DFT results

1T-SiTe2, uniaxial strain ∥ [11-20]: +1%
functional: HSE06+D3(BJ)
remark: doubtful
density of states within about 0.2 eV of the Fermi level: 0.309 states/eV per atom

CoPtO2 delafossite, under 15 GPa
functional: HSE
density of states within about 0.2 eV of the Fermi level: 0.060 states/eV per atom

Al6As5Sb (P-4m2)
functional: GGA-PBEsol
remark: doubtful
mean electronic relative permittivity: 10.02
mean lattice thermal conductivity at 300 K: 33.96 W/(m K)
lattice thermal conductivity across the c axis at 300 K: 39.24 W/(m K)
lattice thermal conductivity along the c axis at 300 K: 23.41 W/(m K)
mean lattice thermal conductivity at 300 K with a single isotope of each element: 34.18 W/(m K)
long-wavelength refractive index (mean over directions): 3.166

SnCaO2S (P4mm)
functional: HSE
calculated band gap: 1.83 eV

wurtzite InP (P63mc)
functional: DFT-LDA
lowest optical phonon at the zone centre (negative if imaginary): 50.95 cm⁻¹

Co-Pd-Ni compound CoPdNi2 (R3m), +2.4% (0001) biaxial strain
functional: GGA-PBEsol
volume: 12.0 Å³ per atom

barium phosphide (Ba3P2) (P-3m1)
functional: DD-RSH-CAM
calculated smallest direct gap: 1.199 eV

A15 Cr3Si, -1.2% (110) biaxial strain
functional: HSE
remark: without LO-TO splitting
highest zone-center phonon: 461 cm⁻¹